First-principles data

Compound, Space group, Functional, Electron effective mass m* [m_0]
LiSb₃O₈, P2₁/c, r2SCAN, 0.35
ScTeI, P21/m, r2SCAN+D4, 1.26